Computed values

According to RPBE on r2SCAN geometries, the recoil ejection of H from the surface of initially bare Mo(110), then modified (added H: 1.2 per nm²) (kick along the outward normal to the H atom, which has 3 H-Mo bonds to the surface and is outermost, 0.84 nm² cell at 0 K) (remark: the same calculation in r2SCAN missed its lab check on differences between elements' cohesive energies) has a neutral H removal energy at frozen geometry of 2.89 eV.